First-principles data

In3Ni on amorphous ZrO2; r2SCAN (remark: a learned potential made the glass; this method failed a lab check: effective work function on HfO₂); effective work function 3.948 eV
BiW electrode on a-HfO2; r2SCAN (remark: a learned potential made the glass; this method failed a lab check: effective work function on HfO₂); effective work function 4.191 eV